compound, system, theory, remark, result
surface reaction CHC_ads → C2_ads + H_ads on Ru(0001) with 3.9 × 10¹⁴ cm⁻² of preadsorbed CN, 1.02 nm² cell, rev-vdW-DF2, this method missed its lab check on clean surfaces' barriers, "activation energy (Ea) relative to the adsorbed reactant state 1.42 eV; ETS − E(separately adsorbed products) 0.67 eV; transition-state destabilisation relative to the clean surface, both energies referenced to the gas (positive = less stable) 0.67 eV"
CH₂OH(a) → CHOH(a) + H(a) on the Mo(111) facet, -, r2SCAN+rVV10//rev-vdW-DF2, the same calculation in rev-vdW-DF2 missed its lab check, activation energy (Ea) relative to the adsorbed reactant state 0.71 eV